Calculated properties

With BEEF-vdW on rescaled rev-vdW-DF2 geometries, we obtain for a single Ru_Si defect 0.6 Å beneath the Si-terminated (111) surface of C54-TiSi2 (ruthenium atom shifts off its nominal site on relaxing, crystal axes a < b < c) (remark: the same calculation in rev-vdW-DF2 missed its lab check on pure metals; the clean surface is partly reconstructed; metastable, as a structure with a displaced host atom lies lower) a substitution energy (Ru taken from solid Ru, Si returned to solid Si) of 1.06 eV and a segregation energy (from the like site 4.4 Å deep, negative if this site is favored) of 0.02 eV.
With r2SCAN+rVV10, we obtain for the etch step (*O)2Si(CH3)2 + H2O(g) → (*O)Si(CH3)2(OH) + *OH (H2O breaking the Si-O back bond) on a-SiO2 with 4.1 Si-CH3 groups/nm² (Si site, starting coordination 2 O (1.64, 1.65 Å) + 2 C (1.84, 1.85 Å), rupture of the 1.64 Å bond, lateral cell area 1.45 nm²) (remark: may include the release of crowding strain; one patch of a glass that a learned potential made; one site of one small amorphous model) a zero-point correction to the reaction energy (from the separated reactants to the product) of 0.01 eV.
With r2SCAN on r2SCAN+rVV10 geometries, we obtain for a free-standing (100) slab of tetragonal (P42/nmc) Hf0.5Zr0.5O2 with 8 cation layers (3.6 x 3.6 x 5.2 Å reference cell for hkl, interleaved Hf and Zr planes, top and bottom surfaces each with 1 H2O adsorbed per 37 Å² cell) (remark: not checked against measurements; it may have no barrier to the lower form; sensitive to the arrangement of H; only metastable) a magnitude of the difference between its faces' vacuum levels of 1.05 eV.
Calculations on an O atom (neighbours Ga at 2.00 Å (which has 5 O), Zn at 2.15 Å (5 O), In at 2.16 Å (4 O), In at 2.44 Å (6 O); 3.36 Å from the defect) at an O vacancy (charge +1; the missing O was bonded to 3 In and 1 Zn; nearest metals In at 2.0 Å, Zn at 2.1 Å, In at 2.2 Å, In at 2.6 Å and Zn at 3.6 Å) in amorphous In-Ga-Zn-O (In:Ga:Zn = 2:1:2) with LAK on r2SCAN geometries (remark: not checked against measurements; a learned potential made the glass; this form is never the stable one in HSE06) yield an isotropic ¹⁷O hyperfine coupling of -32.2 MHz, a principal ¹⁷O hyperfine value (smallest in size) of -24.0 MHz, a principal ¹⁷O hyperfine value (middle in size) of -24.2 MHz and a principal ¹⁷O hyperfine value (largest in size) of -48.5 MHz.
With PBEsol (partly with r2SCAN force constants) + T-matrix, we obtain for As on C's site in C (space group Fd-3m) (charge +1) (remark: not checked against measurements; from a small supercell, whose images affect the defect strongly) a resonant phonon-scattering frequency of 8.7 THz.
Calculations on the gas-phase abstraction Ru(PhEt)(chd) + CH3 → Ru(cyclo[CH2CHCHCHCHCH])(PhEt) + CH4 (PhEt: ethylbenzene, chd: 1,3-cyclohexadiene) with ωB97X-D3(BJ) yield a Hirshfeld charge on the Ru in the first product of 0.29 e, a C-H distance (new bond in the second product) of 1.10 Å, a C-H Mayer bond order (new bond in the second product) of 1.00 and a Hirshfeld charge on the C in the second product of -0.17 e.
Calculations on a Ga atom (with a share of the trapped electrons; neighbours O at 1.84, 1.89 and 1.95 Å; nearest metal Zn at 2.34 Å; 2.46 Å from the defect) at an O vacancy holding one H (charge -1; as H on metal; the missing O was bonded to 2 Ga and 1 Zn; nearest metals Ga at 1.7 Å, Zn at 1.8 Å, Ga at 2.5 Å, Zn at 3.1 Å and Zn at 3.3 Å) in amorphous GaZnO_x (Ga/Zn = 1/5) with DFT (r2SCAN) (remark: such values missed their lab check; a learned potential made the glass; metals trap two of the electrons, and in HSE06 such forms are almost never as stable as charge +1) yield a quadrupole coupling C_Q of ⁷¹Ga of 29.4 MHz and a field-gradient asymmetry η of 0.68.
Calculations on [Ni(H2O)6]²⁺ + H2PO2⁻ = [Ni(H2PO2)(H2O)5]⁺ + H2O (aqueous) (ligand, in any protonation state: hypophosphite) with PBE0-D3(BJ)/SMD//B3LYP-D4 with no outer waters (remark: the same calculation in ωB97M-V/SMD missed its lab check; the method's mean absolute error on like measurements is 8.8 log units) yield a log10 of the binding constant at 25 °C of 6.9.
With r2SCAN molecular dynamics, we obtain for the Si primary knock-on atom (PKA) in ordered Si0.5Ge0.5 (space group F-43m, #216) (struck atom coordinated to 4 Ge, 144 atoms per cell, 0 K, momentum transfer along [-1 1 0.2], 43° off the direction to a bonded atom, Si lying 3.9 Å downrange at a lateral offset of 0.5 Å) (remark: not checked against measurements) a threshold displacement energy (for any lasting damage) of 11.4 eV and a threshold displacement energy (for a Frenkel pair, not necessarily of the struck atom) of 11.4 eV.
Calculations on an isolated neutral Si–Zr atom pair (lowest electronic state located, positive if the negative end points away from Zr) with scalar-relativistic r2SCAN yield a dipole moment (1.8 Å apart) of 2.14 D, a dipole moment (2 Å apart) of 3.12 D and a dipole moment (2.2 Å apart) of 3.23 D.
With ωB97M-V//ωB97X-D3(BJ), we obtain for gaseous NiI(NH2) (name: amidoiodonickel) a I 5p share of the orbital emptied by vertical ionization of 93 %, a Ni 3d share of the orbital emptied by vertical ionization of 6 % and a root-mean-square radius of the orbital emptied by vertical ionization of 1.6 Å.
With DD-PBE0 on HSE06 geometries, we obtain for substitutional Tl in Si (charge 0, spin 1/2, about C3v symmetry, nucleus: Si with 3 Si at 2.33 Å and 1 Tl at 2.64 Å, with the most spin) (remark: probably depends on the cell's size) a net spin on the atom (in its Voronoi cell) of 0.164 electrons.
With DFT (r2SCAN), we obtain for an O atom (bonded to 2 In and 1 Zn; 2.74 Å from the defect) at interstitial H (charge -1; as H on metal; nearest metals Zn at 1.7 Å, In at 1.8 Å, Zn at 2.7 Å, Zn at 2.8 Å and Zn at 2.8 Å) in amorphous InZnO_x (In/Zn = 1/1) (remark: not checked against measurements; a learned potential made the glass; usually not the lowest form at this charge; without the cell's charged background, about 0.2 eV higher per unit of positive charge; with the core hole its sign may differ) an initial-state O 1s binding-energy shift (relative to its element's mean in the defect-free film) of -0.46 eV and an initial-state O 1s binding-energy shift (relative to the same atom without the defect) of -0.38 eV.
With transition-state theory on CCSD(T)//PBE0-D3(BJ), we obtain for the gas-phase reaction InEt3 + H2S → InEt2(SH) + C2H6 (remark: not checked against measurements; the barrier from the reactants' complex may be much higher) a log10 of the rate per molecule in s⁻¹ under 100 Pa of the co-reactant (200 °C) of -1.9, a log10 of the rate per molecule in s⁻¹ under 100 Pa of the co-reactant (300 °C) of -1.2 and a log10 of the rate per molecule in s⁻¹ under 100 Pa of the co-reactant (400 °C) of -0.7.
Calculations on C_Se in free-standing monolayer 2H-WSe2 with hybrid DFT (HSE06) (remark: not checked against measurements) yield a formation energy when neutral (from graphite and solid Se) of 3.31 eV.
Calculations on gaseous CF3CF2CF2CF with ωB97M-V//ωB97X-D3(BJ) (remark: not checked against measurements) yield an adiabatic ionization energy (the cation is rearranged) of 9.47 eV.